compound	symmetry	system	observed	theory	result
Cs2RuCl6 (caesium hexachlororuthenate(IV))	Fm-3m, No. 225	-	-	DFT (PBEsol)	theoretical density 3.740 g cm⁻³; average nearest-neighbor distance ⟨d_NN⟩ 2.602 Å; unit-cell edge length a 10.10 Å; ⟨d⟩ from the Ru site to its 6 NNs 2.323 Å
LiNbO3-type magnesium titanium trioxide	-	-	MgTiO3 (R-3): static permittivity = 16.5 (ceramic, microwave frequency, sintered at 1350 C, slow cooled)	DFT (PBE)	static dielectric constant 23.1
orthorhombic perovskite barium zirconium trisulfide	-	-	-	DFT (PBE)	electron effective mass 0.28 m₀
normal spinel dimagnesium titanate	Fd-3m, No. 227	at 5 gigapascals	-	DFT (PBEsol)	cell volume per atom 10.2 Å³ per atom